First-principles data

At the r2SCAN ΔSCF on r2SCAN+rVV10 geometries level, a surface Si atom (bonded to O and 2 Si, and to O of the adsorbate; 1.4 Å below the adsorbate-free surface's top heavy atom) beside reacted hexafluoroacetylacetone (enol) (inserted into a surface Si-Si bond) on Si(100)(2×1) with 0.5 ML OH and 0.5 ML H paired on each dimer, with OH confined to one side of the row (surface coverage 0.85 nm⁻²) (remark: its lab check passed, but had no case like this; other products may be lower) shows a Si 2p3/2 core-level binding energy (CLBE, from the surface's pre-adsorption vacuum level, aligned to one measured peak) of 105.50 eV, a Si 2p3/2 binding energy shift relative to the substrate peak of 1.93 eV, an initial-state contribution to the substrate-referenced silicon 2p3/2 binding-energy shift of 1.18 eV and a final-state relaxation term in BE(Si 2p3/2) − BE(substrate Si 2p3/2) of 0.75 eV. At the r2SCAN ΔSCF on r2SCAN+rVV10 geometries level, a surface Si atom (bonded to 3 O, and to S of the adsorbate; 1.4 Å below the adsorbate-free surface's top heavy atom) beside reacted atomic S (turned into HOS (with OH from the slab, on Si)) on SiO<sub>2</sub>(101) (α-cristobalite, single SiOH: 4.9 nm⁻²) (surface coverage 0.61 nm⁻²) (remark: its lab check passed, but had no case like this; other products may be lower) shows a Si 2p3/2 core-level binding energy (CLBE, from the surface's pre-adsorption vacuum level, aligned to one measured peak) of 108.27 eV, a Si 2p3/2 binding energy shift relative to the substrate peak of -0.37 eV, an initial-state contribution to the substrate-referenced silicon 2p3/2 binding-energy shift of -0.01 eV and a final-state relaxation term in BE(Si 2p3/2) − BE(substrate Si 2p3/2) of -0.36 eV.